Calculated properties

monoclinic AlGa$_3$BAs$_5$ (space group Cm) was studied in HSE06, where its calculated widest DOS gap near the Fermi level E$_F$ equals 1.351 eV and its calculated energy of the lowest unoccupied state relative to the highest occupied state equals 1.351 eV.

Within PBEsol, rhombohedral Al$_2$VB$_2$O$_7$ (space group R32) is found to have a calculated widest DOS gap near the Fermi level E$_F$ of 1.129 eV and a calculated energy of the lowest unoccupied state relative to the highest occupied state of 1.129 eV.